| compound | system | method | remark | largest ∠H–Si–H [degrees] |
|---|---|---|---|---|
| gaseous SiH3(CF3)⁻ | doublet, anion of: (trifluoromethyl)silane | ωB97X-D3(BJ) | the ion is at best metastable | 107 |